{"formula": "α-aluminum(III) oxide", "sg": "R-3c", "case": "substitutional Rh on the Al site, charge +1, spin 1/2, about C1 symmetry, nucleus: Al with 6 O at 1.82 to 2.05 Å, 2.7 Å from the atom with the most spin", "xc": "hybrid DFT (HSE06)", "remark": "the isotropic part lacks core polarization", "smallest-magnitude principal value of the ²⁷Al hyperfine tensor [MHz]": 5.16, "intermediate-magnitude principal value of the ²⁷Al hyperfine tensor [MHz]": 5.18, "aluminum-27 A-tensor principal value with the largest magnitude [MHz]": 9.15}
{"formula": "wurtzite aluminium nitride", "case": "substitutional Be on the Al site paired with substitutional Y on the Al site, charge 0, spin 1/2, about C1 symmetry, nucleus: Al with 4 N at 1.88 to 1.90 Å, 4.37 Å from the atom with the most spin", "xc": "hybrid DFT (HSE06)", "remark": "the isotropic part lacks core polarization", "smallest-magnitude principal value of the ²⁷Al hyperfine tensor [MHz]": 11.3, "intermediate-magnitude principal value of the ²⁷Al hyperfine tensor [MHz]": 11.5, "aluminum-27 A-tensor principal value with the largest magnitude [MHz]": 23.2}